## AlSe in bilayer form
r2SCAN+rVV10 results
remark: this method failed a lab check: work of separation
work of separation: 0.223 J/m²

## BaMg2As2(0001)/Bi2Te2Se(0001) junction
r2SCAN+rVV10 results
work of separation: 0.471 J/m²
shortest distance across: 2.97 Å
interface dipole: -0.448 eV

## Ti3Mo gate on a-SiO2
r2SCAN results
remark: a learned potential made the glass
effective work function: 3.86 eV
work function of the parted electrode: 3.52 eV
unrelaxed work of separation: 2.81 J/m²

## TaAs2(10-1)/ScPtSb(110) junction
r2SCAN+rVV10 results
remark: this method failed a lab check: work of separation
work of separation: 1.19 J/m²

## Pcca BiGaO3(100) on P3221 SiO2(10-10), fit 2
r2SCAN+rVV10 results
shortest distance across: 1.63 Å

## NiAl(110) contact on Ga7Te10(01-12)
r2SCAN+rVV10 with HSE06 band edges results
remark: this method failed a lab check: a barrier's change between two metals on one substrate
electron barrier: 0.754 eV
hole barrier: 0.733 eV

## TiW(100) [bcc (100)]/YSe(100) junction
r2SCAN+rVV10 results
work of separation: 1.69 J/m²
shortest distance across: 2.59 Å
contact potential: 1.05 eV

## film of Ba5Sb4(100) on RuTe2(100)
r2SCAN+rVV10 with HSE06 band edges results
valence offset (film less substrate): 0.738 eV
conduction offset (film less substrate): 0.751 eV

## PtTe(0001)/RbH(110) junction
r2SCAN+rVV10 results
shortest distance across: 3.52 Å
interface dipole: 1.52 eV

## Si(110)–Ti5Si3 interface, with interfacial Sn
r2SCAN results
interface energy: 0.839 J/m²

## SrAgP(10-10)/FeAs2(101) junction
r2SCAN+rVV10 results
work of separation: 0.981 J/m²
shortest distance across: 2.49 Å
interface dipole: -1.58 eV

## ErMg(110)/TiSi2(001) [Fddd] junction, coincidence cell 4
r2SCAN+rVV10 results
work of separation: 2.65 J/m²
shortest distance across: 2.61 Å
contact potential: 0.160 eV